DFT results

compound	space group	case	method	calculated band gap [eV]
CaTi2SnO6	Amm2	-	HSE	2.89
Ga2Al4O9	P-3c1	-	HSE	6.63
Sr2CuGe2O7	P-421m	-	r²SCAN	1.17
PbHg<sub>7</sub>Zn<sub>8</sub>S<sub>16</sub>	P1	start: r²SCAN	GW (G0W0@r²SCAN)	1.58
Sr<sub>2</sub>CdO<sub>3</sub>	Cmcm	-	HSE	3.00
In<sub>2</sub>GeSe	I-42d	-	DD-r²SCANH with spin-orbit coupling	0.44
Cd<sub>7</sub>Be<sub>8</sub>SnO<sub>16</sub>	I-4	no spin	r²SCANh	1.23
HfZr3O	R-3	-	r²SCAN	0.00
Ca<sub>3</sub>Ga<sub>3</sub>N<sub>5</sub>	P-1	-	G0W0 with spin-orbit coupling	3.14
Cu<sub>2</sub>CdSiTe<sub>2</sub>Se<sub>2</sub>	C2	-	HSE	1.36
Ba<sub>2</sub>PCl	R-3m	-	HSE	1.90
Sr<sub>7</sub>Cu<sub>16</sub>CrO<sub>24</sub>	Cm	-	r²SCAN	0.83